Crystal & Symmetry & System & Method & Result \\
\hline
ordered Mg$_{0.25}$Hg$_{0.25}$Zn$_{0.5}$Se & #121 & - & SevenNet-0 (machine-learned potential) & bulk modulus 50 GPa \\
CsRbSn$_{2}$O$_{3}$ & #166 & -2.4% (10-10) biaxial strain & GGA-PBEsol & lowest optical phonon frequency at Γ (imaginary shown as negative) 35.98 cm⁻¹ \\
YZr2N3 & P-3m1 & - & HISS & mean density of states in a window of roughly ±0.2 eV centred on E$_{F}$ 0.205 states/eV per atom; Hill-averaged shear modulus G$_{H}$ 173.4 GPa; Hill-averaged Young's modulus 422.0 GPa; elastic stiffness constant C$_{11}$ 468.4 GPa; elastic stiffness constant C$_{12}$ 123.5 GPa; elastic stiffness constant C$_{13}$ 144.9 GPa \\
ordered Sn$_{0.25}$Ge$_{0.25}$Si$_{0.5}$O$_{2}$ & #65 & - & HSE & theoretical min. direct gap 4.667 eV \\
La$_{2}$ZnSn & #25 & - & BLYP & mean density of states in a window of roughly ±0.2 eV centred on E$_{F}$ 0.725 states/eV per atom; average band velocity magnitude at E$_{F}$ 2.799 10⁵ m/s \\
Ta$_{2}$CoAl$_{3}$ & #166 & -0.5% uniaxial deformation along [11-20] & r2SCAN+rVV10 & mean density of states in a window of roughly ±0.2 eV centred on E$_{F}$ 0.737 states/eV per atom; E$_{strained}$ − E$_{unstrained}$ 0.334 meV atom⁻¹; uniaxial stress σ (positive in tension) -1.511 GPa \\
Cr3MnSn2 & P4mm & - & DFT-LDA & mean density of states in a window of roughly ±0.4 eV centred on E$_{F}$ 1.050 states/eV per atom \\
GeSi$_{2}$ & #164 & +1% (0001) biaxial strain & r²SCAN & E$_{strained}$ − E$_{unstrained}$ 2.683 meV atom⁻¹; ⟨σ$_{∥}$⟩ (tension positive) 2.109 GPa \\